Task: estimate the r²SCAN result for Cr₂Ni₅Ru (Immm).
Answer: magnetic moment per atom 0.61 μB/atom

Task: estimate the r2SCAN+rVV10 result for Sr₃ZnBi (C2/m).
Answer: magnetic moment per atom 0.00 μB/atom

Task: estimate the r²SCAN result for CrCo₂ (Cmcm).
Answer: magnetic moment per atom 0.00 μB/atom

Task: estimate the r²SCAN result for Ce₆Ni₆P₁₇ (I4̄3m).
Answer: magnetic moment per atom 0.07 μB/atom

Task: estimate the r²SCAN result for Sr₂Ca₆Ni (Fm3̄m).
Answer: magnetic moment per atom 0.13 μB/atom

Q: What does r²SCAN give for ZrCo₂ (P6₃/mmc)?
A: The magnetic moment per atom is 0.77 μB/atom.

Task: estimate the r2SCAN+U result for Sr₄MnFe₃O₁₂ (Im3̄m).
Answer: magnetic moment per atom 0.75 μB/atom

Task: estimate the r2SCAN+U result for SrMn₂V₂O₈ (I4₁cd).
Answer: magnetic moment per atom 0.00 μB/atom

Task: estimate the r2SCAN+U result for Hg₂NpBr₄ (P1̄).
Answer: magnetic moment per atom 0.57 μB/atom

Q: What does r²SCAN give for Na₄Yb₂GeP₄ (Cc)?
A: The magnetic moment per atom is 0.01 μB/atom.

Q: What does r²SCAN give for CuZn2IrO6 (P21/c)?
A: The magnetic moment per atom is 0.00 μB/atom.

Q: What does r2SCAN+U+rVV10 give for KLiFe₂Cl₈ (C2/m)?
A: The magnetic moment per atom is 0.00 μB/atom.

Task: estimate the r²SCAN result for Ra2Os7O18 (P-1).
Answer: magnetic moment per atom 0.05 μB/atom

Q: What does r2SCAN+rVV10 give for Li₄Y₃UTe₈ (R3̄m)?
A: The magnetic moment per atom is 0.00 μB/atom.

Q: What does r²SCAN give for Ti₃In (P2₁/m)?
A: The magnetic moment per atom is 0.00 μB/atom.

Task: estimate the r²SCAN result for Mn₂Pd₃Al (P2/m).
Answer: magnetic moment per atom 0.00 μB/atom

Q: What does r2SCAN+rVV10 give for C₁₄H₁₄Cl₂CuN₂O (P2₁)?
A: The magnetic moment per atom is 0.00 μB/atom.

Q: What does r2SCAN+U give for BiCrGeO₅ (P1̄)?
A: The magnetic moment per atom is 0.00 μB/atom.

Task: estimate the r²SCAN result for Fe5Co6Rh (Cmmm).
Answer: magnetic moment per atom 2.23 μB/atom

Task: estimate the r2SCAN+U result for iron vanadate (Pnc2).
Answer: magnetic moment per atom 0.00 μB/atom

Q: What does r²SCAN give for LaFe4Sb12 (Im-3)?
A: The magnetic moment per atom is 0.00 μB/atom.

Q: What does r²SCAN give for L12 Fe₃Ni?
A: The magnetic moment per atom is 2.29 μB/atom.

Q: What does r²SCAN give for CsCuRu₂O₈ (R3̄)?
A: The magnetic moment per atom is 0.17 μB/atom.

Task: estimate the r²SCAN result for Sr₅AuP (P2₁/m).
Answer: magnetic moment per atom 0.06 μB/atom